Simulation summary

[HSE06] BaCuGe3, (100) film, about 9 Å thick (on the ordered crystal's own axes), with Pt for the outermost Cu: calculated band gap = 0.00 eV
[HSE12s] monoclinic VGe2O6 in C2/c, (001) surface, 5.2 Å film: calculated band gap = 0.90 eV
[vdW-DF-C09] In2SeS, sheet: calculated band gap = 1.82 eV
[r2SCAN] tetragonal Mg2Zr2Ti in I4/mmm, (110) surface, 6.4 Å film: calculated band gap = 0.00 eV
[HISS+SOC] tetragonal TiTa4C4 in I4/m: calculated band gap = 0.00 eV
[r2SCAN] Sc2O, (101) film, about 12 Å thick, with Ga for the outermost Sc: calculated band gap = 0.00 eV
[HSE06] rhombohedral Zr2Ta3Fe in R-3m: calculated band gap = 0.00 eV
[HISS] orthorhombic BaCuSnSb in Cmcm: calculated band gap = 0.00 eV
[HSEsol] Ti2V4W3 in P-3m1: calculated band gap = 0.00 eV
[HISS] monoclinic Sn2Zr3Se8 in C2/m, (110) surface, 6.7 Å film: calculated band gap = 1.67 eV
[LDA] WAlO4 in Pmmm: calculated band gap = 0.00 eV
[HSE06] tetragonal InAl2P2Sb in I-4m2, (100) surface, 6.2 Å film: calculated band gap = 0.53 eV